Calculated properties

alpha-Al2O3 (R-3c, no. 167), fluorine incorporated on the oxygen sublattice complexed with magnesium incorporated on the aluminum sublattice, charge -1, spin 1/2, about C1 symmetry, nucleus: Al with 5 O at 1.83 to 2.00 Å, 2.69 Å from the atom with the most spin / r²SCAN on HSE06 geometries (remark: this charge is never the stable one) / ²⁷Al quadrupolar coupling constant: -3.69 MHz / spin-up minus spin-down electron count in the atom's Voronoi cell: 0.094 electrons
wurtzite AlN, hafnium incorporated on the aluminum sublattice complexed with a hydrogen interstitial, charge +1, spin 1/2, about Cs symmetry, nucleus: Al with 4 N at 1.88 to 1.90 Å, 3.91 Å from the atom with the most spin, mean of 2 alike / HSE (remark: this charge is never the stable one; the sign means little, as η is near 1) / ²⁷Al quadrupolar coupling constant: 2.00 MHz / nuclear quadrupole coupling asymmetry η: 0.91